Calculated properties

Q: What does binary-encounter-Bethe (BEB) theory on G0W0 levels//ωB97X-D3(BJ) give for gaseous SiCl2(OMe) (name: dichloro(methoxo)silicon) (remark: not checked against measurements)?
A: The total electron-impact ionization cross section at 10 eV is 0.104 Å², the total electron-impact ionization cross section at 12 eV is 0.316 Å², the total electron-impact ionization cross section at 15 eV is 1.83 Å², the total electron-impact ionization cross section at 20 eV is 5.05 Å², the total electron-impact ionization cross section at 30 eV is 9.67 Å² and the total electron-impact ionization cross section at 50 eV is 13.5 Å².

Task: estimate the RPBE//rev-vdW-DF2 result for SiCl₃I on Co/Si-terminated CoSi₂(110) (remark: the same calculation in rev-vdW-DF2 missed its lab check).
Answer: chemisorption or physisorption energy (negative if bound) 0.14 eV and formation energy (gas-phase reference states: HCl, SiH₄, HI, H₂) -2.47 eV

Q: What does PBEsol give for HfO₂ (polar orthorhombic Pca2₁) doped with Gd on 12.5% of the cation sublattice and charge-balanced by vacancies on 3.12% of O sites (on a (001) polar-phase template at -2% epitaxial strain, in its own energetically favored orientation, one Hf₂₈Gd₄O₆₂ quasirandom configuration) (remark: not checked against measurements)?
A: The smallest pseudocubic lattice constant is 4.962 Å, the pseudocubic lattice parameter b_pc, with a_pc ≤ b_pc ≤ c_pc is 5.145 Å and the longest pseudocubic lattice constant is 5.289 Å.

Q: What does r2SCAN on HSE06 geometries give for a defect pair of the H interstitial and substitutional Ag on the Zn site in zinc oxide (charge +1, spin 1/2, about Cs symmetry, nucleus: Zn with 4 O at 1.94 to 2.01 Å, 3.03 Å from the atom with the most spin, mean of 2 alike) (remark: sensitive to the k-mesh; the isotropic part lacks core polarization)?
A: The ⁶⁷Zn isotropic hyperfine interaction A_iso is -7.83 MHz and the b(⁶⁷Zn) (hyperfine convention A∥ = a + 2b) is 1.27 MHz.

Task: estimate the LAK on r2SCAN geometries result for a Ga atom (bonded to 5 O; 3.68 Å from the defect) at interstitial H (charge -1; as H on metal; nearest metals Ga at 1.6 Å, Ga at 2.0 Å, Ga at 2.7 Å, Ga at 2.9 Å and Ga at 2.9 Å) in amorphous Ga2O3 (remark: such values missed their lab check; a learned potential made the glass; usually not the lowest form at this charge).
Answer: nuclear quadrupole coupling constant C_Q of ⁷¹Ga 5.3 MHz

Task: estimate the PBEsol on rescaled r2SCAN geometries result for the Mo-O pair (Mo on Ru's site and interstitial O) in ruthenium in P6₃/mmc (96 atoms in the defect-free supercell) (remark: not checked against measurements).
Answer: E_bind for the most energetically favourable geometry found (positive if bound) 0.483 eV

Q: What does ωB97M-V/SMD//B3LYP-D4 with 12 explicit outer waters and a learned potential's vibrations give for the aqueous conversion of [Ce(NCS)(H2O)7]²⁺ (square antiprismatic, doublet, ligand bound by 1 N) to [Ce(NCS)(H2O)8]²⁺ (capped square antiprismatic, doublet, ligand bound by 1 N) (balanced by liquid water; ligand, in any protonation state: thiocyanate) (remark: not checked against measurements; unsure by about 10 kJ/mol)?
A: The ΔG°(25 °C) is 18.0 kJ mol⁻¹.

Task: estimate the r2SCAN result for an In atom (bonded to 5 O; 2.74 Å from the defect) at an O vacancy (charge 0; the missing O was bonded to 1 In and 2 Zn; nearest metals Zn at 1.9 Å, Zn at 2.0 Å, Ga at 2.7 Å, In at 2.7 Å and Zn at 3.5 Å) in a-InGaZnO (In:Ga:Zn = 1:1:2) (remark: not checked against measurements; a learned potential made the glass; with the core hole its sign may differ).
Answer: initial-state indium 1s core-electron binding energy minus its mean value in the film without defects 0.12 eV and initial-state In 1s core-level binding energy shift relative to the same atom in the defect-free structure 0.02 eV

Q: What does r2SCAN+rVV10 give for a w-Al₀.₈₆Sc₀.₁₄N(0001) parallel-plate capacitor (WSi₂(110) plates, shorted, V = 0) (8 cation planes thick, ordered alloy with zigzag chains of the rarer cation, tetragonal WSi2 strained to fit the film, abrupt single-domain model, planes counted from the interface that the polarization points away from) (remark: not checked against measurements; the electrode is strained by up to 7.7%; an electrode reconstructed)?
A: The average Bader charge of the cations in cation plane 1 is 2.32 e, the average Bader charge of the cations in cation plane 2 is 2.32 e, the average Bader charge of the cations in cation plane 3 is 2.32 e, the average Bader charge of the cations in cation plane 4 is 2.32 e, the average Bader charge of the cations in cation plane 5 is 2.32 e and the average Bader charge of the cations in cation plane 6 is 2.32 e.

Q: What does PBEsol on r2SCAN geometries give for one impact of a neutral 5 eV O atom on bare TiN(100) (incident along the normal, on a line that passes 1.08 Å from N at the top and 1.12 Å from Ti 0.2 Å below the top, slab at 0 K, at the moment of the greatest force on the projectile) (remark: not checked against measurements; one trajectory, not a mean)?
A: The potential energy U, with U = 0 for the slab at rest and the projectile infinitely far away is 1.10 eV.

Task: estimate the r2SCAN+rVV10 result for the band of the bend of OH bonded to Hf and Ru (the higher in wavenumber of 2 such; one mode per cell) at the reacting site after the step O-H* + Ru(EtCp)(dmpd) → O-Ru(EtCp)* + Hdmpd (dmpd = 2,4-dimethylpentadienyl) on hydroxylated (1̄11) surface of monoclinic HfO₂ with 2.3 terminal OH/nm² and 2.3 bridging OH/nm² (cell area 1.3 nm²) (remark: such values missed their lab check in r2SCAN+rVV10; the product may have lower forms).
Answer: wave number (harmonic) 807 1/cm

Task: estimate the transition-state theory on HSE06-D3(BJ)//r2SCAN+rVV10 with a ωB97M-V cluster correction result for the etch step (*O)2SiF2 + ClF3(g) → (*O)SiF3 + *OClF2 (ClF3 breaking the Si-O back bond) on OH-terminated α-quartz SiO₂(0001) (geminal silanols, 9.7 OH/nm²) (1.44 nm² surface cell) (remark: r2SCAN+rVV10 missed its lab check on barriers; a lower path may exist; this method's largest rise lies between other states).
Answer: log10 of the rate of passage through the TS in s⁻¹ per free site from the gas-phase reactant at 1 Torr and 25 °C -18.0, log10 of the rate of passage through the TS in s⁻¹ per free site from the gas-phase reactant at 1 Torr and 250 °C -10.2, log10 of the rate of passage through the TS in s⁻¹ per free site from the gas-phase reactant at 1 Torr and 600 °C -5.8, log₁₀ of the surface reaction rate constant k (s⁻¹) from the adsorbed state at 25 °C -13.8, log₁₀ of the surface reaction rate constant k (s⁻¹) from the adsorbed state at 250 °C -3.1 and log₁₀ of the surface reaction rate constant k (s⁻¹) from the adsorbed state at 600 °C 2.6

Q: What does LAK ΔSCF on r2SCAN geometries give for an O atom (of a hydroxyl; neighbours Ga at 1.87 Å (which has 4 O), Zn at 2.10 Å (5 O); H at 0.985 Å; 0.98 Å from the defect) at interstitial H (charge +1; as a hydroxyl; nearest metals Ga at 2.4 Å, Ga at 2.8 Å, Ga at 2.8 Å, Zn at 2.8 Å and Ga at 2.9 Å) in amorphous In-Ga-Zn oxide (In:Ga:Zn = 1:2:1) (remark: a learned potential made the glass; includes a lasting rearrangement of the glass; without the cell's charged background, about 0.2 eV higher per unit of positive charge)?
A: The O 1s BE shift vs. mean O BE of the defect-free film is 1.29 eV.

Task: estimate the r2SCAN on r2SCAN+rVV10 geometries result for a Ge atom (bonded to 2 Si of the surface) of reacted GeCl4 (split into Ge (on Si) and 4 × Cl (on Ti)) on bare, unpassivated (001) surface of the C54 polymorph of TiSi₂ (areal coverage of 0.64 per square nanometer) (remark: the thin slab distorts; the surface is metastable, as it has a lower form; other products may be lower).
Answer: Bader effective charge of germanium in the ground state 0.35 e, final-state partial charge on Ge from Bader analysis, including the charge of the core hole -0.03 e and change in adsorbate Bader electron population from the ground state to the core-hole state (overestimates electron transfer) 1.36

Q: What does ωB97X-D3(BJ) give for the precursor complex for the gas-phase W(CH₃)₆ + SiH₂ → W(SiH₂CH₃)(CH₃)₅ insertion (in the singlet electronic state)?
A: The entropy difference ΔS vs. free reactants (298 K, 1 bar) is -133.0 J/(mol K), the length of the additional H-Si bond between the two reactants is 1.97 Å, the Mayer bond index of the additional H–Si bond joining the two reactants is 0.17 and the Hirshfeld partial charge summed over the first reactant's atoms is 0.19 e.

Q: What does PBE0-D3(BJ)//ωB97X-D3(BJ) give for the gas-phase ligand exchange via proton transfer GaF₃ + (CH₃)₃CNH₂ → Ga((CH₃)₃CNH)F₂ + HF?
A: The reaction enthalpy ΔH_r (298 K) is 15.6 kJ mol⁻¹.